Simulation summary

When a Ga atom (bonded to 5 O; 3.87 Å from the defect) at an O vacancy (charge 0; the missing O was bonded to 3 Ga; nearest metals Ga at 1.4 Å, Ga at 1.5 Å, Ga at 2.8 Å, Ga at 3.2 Å and Ga at 3.3 Å) in glassy Ga2O3 is calculated with r2SCAN meta-GGA (remark: such values missed their lab check; a learned potential made the glass), the quadrupole coupling C_Q of ⁷¹Ga is 10.7 MHz and the field-gradient asymmetry η is 0.77.
When a Ga atom (bonded to 4 O; to 5 O without the defect; 2.28 Å from the defect) at an O vacancy (charge +2; the missing O was bonded to 3 Ga and 1 Zn; nearest metals Ga at 1.9 Å, Ga at 2.3 Å, Zn at 2.5 Å, Ga at 2.8 Å and Ga at 3.0 Å) in amorphous Ga-Zn mixed oxide with a molar Ga-to-Zn ratio of 5:1 is calculated with LAK on r2SCAN geometries (remark: such values missed their lab check; a learned potential made the glass; includes a lasting rearrangement of the glass), the quadrupole coupling C_Q of ⁷¹Ga is -24.3 MHz.